Calculations on the reaction Al(C2H5)2(dmap)* → Al(C2H5)2* + dmap* on Al/Cu-terminated θ-CuAl2(101) (dmap: 1-dimethylamino-2-propoxide) with RPBE//rev-vdW-DF2 yield an Ea from the adsorbed reactant of 0.75 eV and an apparent activation barrier, referenced to the gas-phase reactant of 0.80 eV. With rev-vdW-DF2, we obtain for the dissociation of adsorbed N₂H₄ into adsorbed NH₂NH and H on C₆H₆-precovered Mo(110) (1.7 C₆H₆ per nm²) (surface cell area 1.75 nm²) (remark: this method missed its lab check on clean surfaces' barriers) an Ea from the adsorbed reactant of 0.49 eV and a reverse activation energy relative to the separately adsorbed products of 1.81 eV.